Computed values

We ran r²SCAN on substitutional N on the O site in amorphous In-Ga-O (In:Ga = 1:1) (O site originally coordinated by three Ga (1.89, 1.92, 2.20 Å) and one In (2.16 Å), EF at the CBM, relative to ½N2 and ½O2) (remark: a learned potential made the glass; not checked against measurements, and a related check on crystals missed; a single hole may be bound too weakly; one site in one model) and found that its formation energy in charge state 0 is 4.93 eV. We ran optB88-vdW//rev-vdW-DF2 on Ta(CH3O)2N* on the N-terminated ε-TaN(10-11) surface (remark: the same calculation in rev-vdW-DF2 missed its lab check) and found that its formation energy referenced to solid Ta and gas-phase CH4, H2O, NH3 and H2 is -3.40 eV. When CH3NHCCH2 on Rh(111) is calculated with optB88-vdW//rev-vdW-DF2 (remark: the same calculation in rev-vdW-DF2 missed its lab check), the energy of formation from CH4(g), NH3(g) and H2(g) is 2.17 eV. We ran optB88-vdW//rev-vdW-DF2 on CHCHCHC adsorbed on Si-terminated ZrSi2(021) (axes c < a < b) (remark: the same calculation in rev-vdW-DF2 missed its lab check) and found that its ΔE_form (ref. CH4(g) and H2(g)) is 4.22 eV. When an O vacancy near the interface of amorphous Al2O3 on amorphous InGaZnO4 (1.6 Å into the amorphous InGaZnO4 from interface 2, at a site bonded to 2 In + 2 Zn, Fermi level at the VBM of amorphous InGaZnO4, against O2 molecules) is calculated with r²SCAN (remark: one site in one model; includes a wider rearrangement of the stack; not converged with the cell's size; a lower structure may be missing; not checked against measurements), the defect formation energy in charge state +2 is 0.08 eV. We ran r²SCAN on a substitutional fluorine impurity (F_O) in amorphous Ga2O3 (relative to half a molecule each of F2 and O2, electron chemical potential at the CBM, O site originally bonded to Ga at 1.85, 1.85 and 1.96 Å) (remark: a learned potential made the glass; not checked against measurements; one site in one model) and found that its formation energy in charge state +1 is -0.63 eV. We ran HSE on an O vacancy near the interfaces of Hf0.5Zr0.5O2 over SiO2 on Si(001) (0.1 Å into the amorphous Hf0.5Zr0.5O2 from interface 3, the second interface of SiO2 with Hf0.5Zr0.5O2, at a site bonded to 1 Si + 1 Zr, Fermi level at the VBM of Si, against O2 molecules) (remark: one site in one model; not checked against measurements) and found that its defect formation energy in charge state +1 is 6.75 eV and its defect formation energy in charge state 0 is 5.76 eV. When F at an interstitial site in amorphous In-Ga-Zn oxide (In:Ga:Zn = 3:1:2 at. ratio) (site where it relaxes to a fluoride ion in charge state -1, F coordinated to two In atoms at 2.17 and 2.26 Å, EF at the CBM, relative to ½F2) is calculated with HSE (remark: a learned potential made the glass; not checked against measurements; one site in one model), the formation energy in charge state -1 is -3.68 eV. We ran r²SCAN+rVV10//rev-vdW-DF2 on Ru(cyclo[CCHCHCHCH])Cp adsorbed on Ru(10-11) (remark: the same calculation in rev-vdW-DF2 missed its lab check) and found that its ΔEf (vs. Ru(s), CH4(g), H2(g)) is 9.32 eV. When the ScCl adsorbate on the Al/Sc-terminated Al3Sc(111) facet is calculated with RPBE//rev-vdW-DF2 (remark: the same calculation in rev-vdW-DF2 missed its lab check), the ΔEf (vs. Sc(s), HCl(g), H2(g)) is -1.98 eV. We ran HSE on interstitial H near the Si4O5N2/Si(001) interface (5.5 Å into the Si from interface 1, bonded to 2 Si at charge +1, bonded to 1 Si at charge -1, Fermi level at the VBM of Si, against H2 molecules) (remark: one site in one model; its depth differs with its charge; not checked against measurements) and found that its defect formation energy in charge state -1 is 2.37 eV. When substitutional F at the O site in a-InGaZnO with In:Ga:Zn = 1:4:1 (site: O, original coordination: 2 Ga (1.81, 1.91 Å) + 1 In (2.12 Å), Fermi level: CBM, reference states: ½F2 and ½O2) is calculated with r²SCAN (remark: a learned potential made the glass; not checked against measurements; one site in one model; in a larger cell the conduction band may take its electrons), the formation energy in charge state -1 is 0.94 eV.